DFT results

Within DFT (PBEsol), TiRhPtAl (I4̄m2) is found to have a K0 of 216 GPa.

CaMnCr₄Se₈ (F4̄3m) was studied in MACE-MPA-0 (machine-learned potential), where its K0 equals 63 GPa.

Within DFT (PBEsol), ordered Zn₀.₅Mg₀.₅Se₀.₂₅Te₀.₇₅ (R3m) is found to have a K0 of 45 GPa.

Within rVV10, Sn₂Sb₂STe₄ (P3̄m1) is found to have a K0 of 38 GPa.

MgCd2ZnS4 (R3m) was studied in SevenNet-0 (machine-learned potential), where its K0 equals 57 GPa.

Within HSE06+D3(BJ), ScSeF (C2/m) is found to have a K0 of 82 GPa.

Within DFT (PBEsol), Ba₂RhNbO₆ (Fm3̄m) is found to have a K0 of 182 GPa.

Within MACE-MPA-0 (machine-learned potential), Y4NS3 (Cmmm) is found to have a K0 of 99 GPa.

Within PBE0, Be₂HgSSe₂ (Cmc2₁) is found to have a K0 of 74 GPa.

ordered Sc₀.₅In₀.₅N (Amm2) was studied in DFT (PBEsol), where its K0 equals 194 GPa.

Ag2CdSnSSe3 (Cm) was studied in DFT (PBEsol), where its K0 equals 55 GPa.

Within PET-OMat-S (machine-learned potential), La₃MgN (P4/mmm) is found to have a K0 of 32 GPa.

VNi₂ (Cmcm) was studied in MACE-MPA-0 (machine-learned potential), where its K0 equals 196 GPa.

B4N2PAs (P3m1) was studied in PET-OMat-S (machine-learned potential), where its K0 equals 192 GPa.

Within SevenNet-l3i5 (machine-learned potential), ordered In₀.₂₅Ga₀.₇₅P₀.₅Sb₀.₅ (Pm) is found to have a K0 of 51 GPa.

Within PET-OMat-S (machine-learned potential), HfZr₂WN₄ (P2/m) is found to have a K0 of 273 GPa.

Within SevenNet-0 (machine-learned potential), SrMgPt₂Al (I4̄m2) is found to have a K0 of 86 GPa.

Mn₅SbTe₂ (I4/mmm) was studied in r2SCAN+rVV10 (remark: doubtful: it relaxed to a cell whose proportions differ from the given one's by over 8%), where its K0 equals 18 GPa.

Within HSE06 hybrid DFT, TaCo₂P₂ (P3̄m1) is found to have a K0 of 240 GPa.

Within PET-MAD-S 1.6 (machine-learned potential), ordered BaZn₂Al₀.₅Ga₀.₅Ge (Amm2) is found to have a K0 of 53 GPa.

Co₂FeGa (P4/mmm) was studied in PET-OMat-S (machine-learned potential), where its K0 equals 178 GPa.

Within DFT (PBEsol), Ba₃Ca₂SnS₆ (C2) is found to have a K0 of 48 GPa.

Within DFT (PBEsol), GaAl2B2N5 (Imm2) is found to have a K0 of 249 GPa.

Within PET-MAD-S 1.6 (machine-learned potential), Rb₂InBiBr₄Cl₂ (P1) is found to have a K0 of 12 GPa.

Within DFT (PBEsol), RuCuGa (P4/nmm) is found to have a K0 of 185 GPa.

Within PET-OMat-S (machine-learned potential), ordered Li₀.₅Na₀.₅Al₀.₅Ga₀.₅S₂ (I4̄) is found to have a K0 of 40 GPa.

Within DFT (PBEsol), CaRuCoAs₂ (I4̄m2) is found to have a K0 of 67 GPa.

W₃Ti (Pm3̄n) was studied in DFT (PBEsol), where its K0 equals 261 GPa.

B₂NP (P4̄m2) was studied in DFT (PBEsol), where its K0 equals 232 GPa.

Within PET-OMAD-S (machine-learned potential), Ge₂N₂O (Cmc2₁) is found to have a K0 of 76 GPa.

LiSrSb (P4/nmm) was studied in GAM, where its K0 equals 28 GPa.

MgZrCuAg (F4̄3m) was studied in SevenNet-0 (machine-learned potential), where its K0 equals 89 GPa.